Calculated properties

non-crystalline In–Ga–Zn oxide with [In]:[Ga]:[Zn] = 1:1:4, O atom (bonded to 1 In, 1 Ga and 2 Zn; 3.66 Å from the defect) at interstitial H (charge -1; as a hydroxyl; nearest metals Zn at 2.5 Å, Zn at 2.5 Å, Zn at 2.5 Å, Zn at 2.8 Å and Ga at 3.2 Å) by HSE06 on r2SCAN geometries (remark: such values missed their lab check; a learned potential made the glass; it may ionize in a larger cell; metals trap two of the electrons, and in HSE06 such forms are almost never as stable as charge +1) -> ¹⁷O quadrupole coupling constant (C_Q) 4.17 MHz
gaseous AlMe2(dmae), name: (2-dimethylaminoethoxo)dimethylaluminium by binary-encounter-Bethe (BEB) theory on Hartree-Fock orbitals with an ωB97M-V threshold (remark: this method missed its lab check) -> peak electron-impact TICS 22.2 Å²
otherwise clean Ge (001)-2×1 surface with −3.0% in-plane lattice strain, reaction SiH3* → SiH2* + H* (decomposition of an adsorbed fragment; the group's H moves to a surface Ge atom that is three or more bonds from its site, and its Si atom bonds to a surface Ge atom that is two bonds from its site) at the two atoms of one dimer (Ge-SiH3 and Ge-H), 2.41 nm² surface cell by transition-state theory on r2SCAN+rVV10 (remark: this method missed its lab check on barriers; a lower path may exist; a state with two lone dangling bonds may have a lower, spin-polarized form) -> log10 k (k in s⁻¹) at 300 °C -0.8, log10 k (k in s⁻¹) at 400 °C 1.1, log10 k (k in s⁻¹) at 500 °C 2.6
gaseous Sn(SH)3, name: tris(sulfanyl)tin by binary-encounter-Bethe (BEB) theory on G0W0 levels//ωB97X-D3(BJ) (remark: not checked against measurements) -> total ionization cross section at an incident electron energy of 70 eV 17.2 Å², total ionization cross section at an incident electron energy of 100 eV 15.8 Å², total ionization cross section at an incident electron energy of 200 eV 11.5 Å², total ionization cross section at an incident electron energy of 500 eV 6.33 Å², total ionization cross section at an incident electron energy of 1000 eV 3.73 Å²
the aqueous cleavage of the Si-O bond of Si(OH)2F-OSi(OH)3 (a cluster model of SiO2) by H3PO4, 3 further explicit waters, etchant at 1 mol/L, associative path by ωB97M-V/SMD//B3LYP-D4 (remark: this method missed its lab check) -> reactant-complex free energy at 25 °C, referenced to the free reactants 5.0 kJ/mol, ΔG for forming the first intermediate, an adduct, from the separate reactants at 25 °C 20.6 kJ/mol
O_i near the SiO2/4H-SiC(1-100) interface, depth 0.1 Å in amorphous SiO2 measured from interface 2, bonds to 1 C and 2 Si in the +2 charge state and to 2 Si in the -2 state by HISS (remark: one site in one model; the same calculation in HSE06 missed its lab check) -> effective correlation energy U for defect charge q = +1 0.94 eV
O diffusion along the Σ11 (113)[1-10] symmetric tilt grain boundary in fcc Ir by RPBE (remark: the same calculation in r2SCAN missed its lab check) -> energy of substitutional O relative to the lowest-energy O configuration there 0.00 eV, energy of the O interstitial relative to the lowest-energy O configuration there 0.62 eV
amorphous In-Ga-Zn oxide (In:Ga:Zn = 5:1:6), O atom (bonded to 3 In and 1 Zn; 2.81 Å from the defect) at interstitial H (charge +1; as a hydroxyl; nearest metals Zn at 2.2 Å, In at 2.5 Å, Zn at 2.5 Å, In at 2.5 Å and In at 2.6 Å) by LAK on r2SCAN geometries (remark: such values missed their lab check; a learned potential made the glass) -> ¹⁷O quadrupole coupling constant (C_Q) 1.44 MHz
amorphous In-Ga-Zn oxide (In:Ga:Zn = 1:3:6), Ga atom (bonded to 4 O; 2.96 Å from the defect) at an O vacancy (charge +2; the missing O was bonded to 1 Ga and 3 Zn; nearest metals Zn at 2.0 Å, Zn at 2.5 Å, Zn at 2.8 Å, Zn at 2.8 Å and Ga at 3.0 Å) by HSE06 on r2SCAN geometries (remark: such values missed their lab check; a learned potential made the glass; includes a lasting rearrangement of the glass) -> gallium-71 quadrupolar coupling C_Q -14.1 MHz
otherwise H-covered 3C-SiC(001)-2×1, reaction SiH3CH3(g) → SiH2CH3* + H* (dissociative adsorption) at the two atoms of one dimer (bare Si and bare Si), 1.52 nm² surface cell by HSE06-D3(BJ)//r2SCAN+rVV10 (remark: r2SCAN+rVV10 missed its lab check on barriers) -> forward reaction barrier from the adsorbed state 0.17 eV, relative energy of the transition state (zero = separated reactants) -0.72 eV, reverse activation energy 2.69 eV
Ti–O scission reaction between H3PO4 and a water-solvated titanium silicate cluster (Ti(OH)3-OSi(OH)3), 3 addl. explicit H2O, 1 M etchant, alt. path (not lowest found), ligand association at the metal first by LC-ωPBE-D3(BJ)/SMD//B3LYP-D4 (remark: this method missed its lab check; the metal has fewer neighbors than in many solids, so may react far more easily than its film; the metal may hold too few waters; ωB97M-V's barriers on metals are below measured ones; forms with a further bridge, which can be much lower, were left out) -> ΔG‡ at 25 °C (maximum rise in G from the reactants or any prior minimum) 47.3 kJ/mol
non-crystalline In–Ga–Zn oxide with [In]:[Ga]:[Zn] = 1:2:1, In atom (bonded to 6 O; to 5 O without the defect; 3.02 Å from the defect) at interstitial H (charge -1; as a hydroxyl; nearest metals Ga at 2.5 Å, In at 2.7 Å, In at 3.0 Å, Ga at 3.1 Å and Zn at 3.1 Å) by LAK on r2SCAN geometries (remark: such values missed their lab check, which had only other elements; a learned potential made the glass; it may ionize in a larger cell; metals trap two of the electrons, and in HSE06 such forms are almost never as stable as charge +1) -> ¹¹⁵In NMR quadrupolar coupling parameter C_Q -299 MHz
GaN, Ca at the Ga position paired with B at the Ga position (Ca_Ga–B_Ga), charge 0, spin 1/2, about Cs symmetry, nucleus: Ga with 4 N at 1.93 to 1.96 Å, 1.96 Å from the atom with the most spin by hybrid DFT (HSE06) (remark: the isotropic part lacks core polarization) -> ⁶⁹Ga principal hyperfine coupling constant (smallest in magnitude) -88.2 MHz, ⁶⁹Ga A-tensor eigenvalue of intermediate magnitude -95.2 MHz, largest-magnitude principal value of the ⁶⁹Ga hyperfine tensor -99.3 MHz
AlIr in Pm-3m, no. 221, Ag at the Al position (Ag_Al) by DFT (r2SCAN) (remark: not checked against measurements; the ideal crystal is unstable in this method; may not be converged with the cell's size) -> heat of solution of silver (references: bulk Ag and bulk Al) 2.67 eV
Pt2Al3 in P-3m1, free-standing 3.11 nm thick (0001) film, 30 atomic layers, both faces Al-terminated and cut 0.97 Å above the next Pt layer by DFT (r2SCAN) -> Fermi-level DOS per atom 0.179 states/(eV atom)
hydroxylated hexagonal La2O3(0001), with 10.0 OH per nm², reaction O-H* + O-AlMe2* → (O)2AlMe* + CH4 (later ligand exchange; following O-H* + AlMe3 → O-AlMe2* + CH4; the grafted Al is bonded to one O and one OH of the surface), 1.20 nm² cell by transition-state theory on RPBE//r2SCAN+rVV10 (remark: r2SCAN+rVV10 missed its lab check on barriers; may be largely strain; other bonds change too) -> log10 k (k in s⁻¹) at 100 °C -5.9, log10 k (k in s⁻¹) at 200 °C -2.1, log10 k (k in s⁻¹) at 300 °C 0.4, log10 k (k in s⁻¹) at 400 °C 2.2